Simulation summary

Crystal & Symmetry & System & Method & Remark & Result \\
\hline
trigonal LaMgNi$_{2}$Ga$_{2}$ intermetallic & P$\bar{3}$m1 & - & DFT-HSE06 & - & average volume per atom 18.1 Å³/atom \\
orthorhombic tungsten vanadium tantalum carbide (WV$_{2}$TaC$_{4}$) & Pmm2 & - & DFT-r2SCAN & - & formation enthalpy -0.43 eV/atom \\
trigonal Ca$_{2}$Au$_{2}$PBi & P3m1 & at a pressure of 4 GPa & MACE-MPA-0 (machine-learned potential) & - & lowest zone-centre optic mode frequency (negative when imaginary) 50.76 1/cm \\
tetragonal ScAg$_{2}$Ga intermetallic & P4/mmm & - & DFT-PBEsol & - & lowest zone-centre optic mode frequency (negative when imaginary) 85.15 1/cm \\
tetragonal AlBN$_{2}$ & P$\bar{4}$m2 & at a pressure of 2.5 GPa & DFT-PBEsol & - & lowest zone-centre optic mode frequency (negative when imaginary) 423.9 1/cm; Tr(κ$_{L}$)/3 at 300 K 128.7 W m-1 K-1; 300 K lattice thermal conductivity (LTC) transverse to the c axis 137.0 W m-1 K-1; lattice thermal conductivity κ$_{L}$ along c at 300 K 112.0 W m-1 K-1; mean phonon thermal conductivity κ$_{ph}$ at 300 K, excluding phonon-isotope scattering 131.8 W m-1 K-1 \\
CuCd2GaSe4 & I-4 & -2.4% biaxial strain in the (110) plane & GLLB-SC & - & calculated electronic band gap 0.98 eV \\
tetragonal strontium orthogermanate & I4/mmm & +2% equibiaxial strain in (001) & r2SCAN+D3(BJ)-ATM & without LO-TO splitting & maximum zone-center phonon frequency (no LO-TO splitting) 592 1/cm \\
tetragonal rubidium silver cadmium telluride (RbAgCdTe$_{2}$) & I$\bar{4}$m2 & - & BLYP & doubtful: it includes the strain energy of another functional's geometry & formation enthalpy -0.59 eV/atom \\
rhombohedral BiZn$_{3}$Ca$_{3}$P$_{2}$H$_{3}$ & R3 & - & DFT-r2SCAN & - & lowest zone-centre optic mode frequency (negative when imaginary) 73.66 1/cm; direction-averaged optical dielectric constant 9.624; polarization-averaged long-wavelength refractive index 3.102; n$_{e}$ − n$_{o}$ -0.299 \\
NbOsBi & F-43m & - & PBEsol+DMFT & - & max. long-lived d moment (PM state) 0.000 μB; largest instantaneous d-shell moment m$_{inst}$ 1.679 μB \\
tetragonal barium metatantalate & P4/mmm & - & DFT-r2SCAN & without LO-TO splitting & maximum zone-center phonon frequency (no LO-TO splitting) 889 1/cm \\
MgSc4Zr & P4/mmm & - & DFT-r2SCAN & - & average volume per atom 24.1 Å³/atom \\
CoNiGeSi3 & R3m & - & SevenNet-l3i5 (machine-learned potential) & - & lowest zone-centre optic mode frequency (negative when imaginary) 83.22 1/cm \\
cubic barium scandium tin oxide (Ba$_{2}$ScSnO$_{6}$) & Fm$\bar{3}$m & - & DFT-r2SCAN & - & density of states within about 0.2 eV of the Fermi energy 0.789 states/eV per atom \\
orthorhombic iridium silicide (IrSi$_{2}$) & Pnnm & - & RPA@r2SCAN & - & formation enthalpy -0.35 eV/atom \\
triclinic Bi$_{3}$SbO$_{8}$ & P$\bar{1}$ & - & DFT-r2SCAN & - & conduction-band effective mass 0.94 m_0 \\
Cd2HgZnTe2SeS & Pmm2 & - & SevenNet-l3i5 (machine-learned potential) & - & compression modulus 41 GPa \\
tetragonal MgSc$_{3}$Ag$_{2}$ intermetallic & P4/mmm & cell parameters taken from MgSc$_{3}$Pd$_{2}$ & MS1 & - & density of states within about 0.2 eV of the Fermi energy 0.776 states/eV per atom \\
orthorhombic gadolinium scandate & - & - & LDA+U & - & net magnetization 1.40 μB/atom \\
cubic TiIrRhGa intermetallic & F$\bar{4}$3m & - & WC & - & formation enthalpy -0.79 eV/atom \\
trigonal Zr$_{3}$HfSe$_{6}$Te$_{2}$ & P3m1 & -0.75% equibiaxial strain in (0001) & r2SCAN+D3(BJ) & - & calculated electronic band gap 0.00 eV \\
tetragonal Y$_{4}$CS$_{3}$ & I4/mmm & - & N12 & - & formation enthalpy -1.53 eV/atom \\
Ni3N & P6322 & - & DFT-HSE06 & without LO-TO splitting & maximum zone-center phonon frequency (no LO-TO splitting) 645 1/cm \\
BiAlPAs & R3m & - & r2SCAN+D3(BJ)-ATM & - & formation enthalpy -0.10 eV/atom \\
orthorhombic CaPd$_{2}$Al intermetallic & Pmmn & - & DFT-PBEsol & without LO-TO splitting & maximum zone-center phonon frequency (no LO-TO splitting) 334 1/cm \\
Sr3Mn2O8 & R-3m & - & PBEsol+DMFT & - & calculated electronic band gap 1.59 eV \\
cubic NbAl$_{7}$ intermetallic & Fm$\bar{3}$m & - & DFT-r2SCAN & - & average volume per atom 16.0 Å³/atom \\
tetragonal cesium lithium sulfide (CsLiS) & P4/nmm & - & AM05 & - & average volume per atom 26.1 Å³/atom \\
orthorhombic Al$_{2}$GaP$_{2}$As & Imm2 & - & PET-OMat-S (machine-learned potential) & - & average volume per atom 21.7 Å³/atom \\
ZrAuGa & C2/m & - & SevenNet-0 (machine-learned potential) & - & lowest zone-centre optic mode frequency (negative when imaginary) 52.68 1/cm \\
WAlS4 & Cmmm & - & DFT-PBEsol & - & average volume per atom 18.6 Å³/atom \\
BaGa2As2 & R-3m & - & PET-OMat-S (machine-learned potential) & - & polycrystalline shear modulus in the Voigt-Reuss-Hill approximation 32.64 GPa; Young's modulus (Voigt–Reuss–Hill average) 79.57 GPa; elastic stiffness c11 95.20 GPa; elastic stiffness c12 22.86 GPa; elastic stiffness c13 25.64 GPa; elastic stiffness c33 86.13 GPa \\